First-principles data

Ba<sub>3</sub>Sn<sub>2</sub>As<sub>4</sub> (P2<sub>1</sub>/c, monoclinic), uniaxial strain ∥ [001]: +2.4% | PBEsol | electron effective mass m*: 0.55 m₀
SrCaHfZrO<sub>6</sub> (F-43m, cubic), external pressure of 12 GPa | r²SCAN+rVV10 | electron effective mass m*: 0.49 m₀
ordered SnS<sub>1.25</sub>Se<sub>0.75</sub> (Cm, monoclinic) | PBEsol+D3 | electron effective mass m*: 0.36 m₀
Sr<sub>4</sub>AlVO<sub>8</sub> (C2/m, monoclinic) | r2SCAN (remark: doubtful) | electron effective mass m*: 1.78 m₀
Ga5C3N (P63mc) | PBE (remark: doubtful) | electron effective mass m*: 0.14 m₀
SrBi<sub>2</sub>O<sub>4</sub>, 2D form, in-plane ε<sub>xx</sub> = ε<sub>yy</sub> = +0.75% | PBE | electron effective mass m*: 0.77 m₀
WMoS<sub>2</sub>Se<sub>2</sub> (P-6m2, hexagonal) | LDA | electron effective mass m*: 0.62 m₀
Al1 C1 Na3 Se1 (#46) | PBEsol | electron effective mass m*: 0.17 m₀